Compound	Method	Smallest distance between two Nb atoms [Å]
Σ13 (320)[001] symmetric tilt grain boundary in bcc Nb	r²SCAN	2.55